1. AgInGa5 (space group P4/mmm): HISS+SOC density of states within about 0.2 eV of the Fermi level 0.281 states/eV per atom